Calculated properties

At the HSE level, HfZrNiS4 (Cm) shows a mean Zr–neighbor distance (7 nearest neighbors) of 2.624 Å and a mean Hf–neighbor distance (7 nearest neighbors) of 2.602 Å.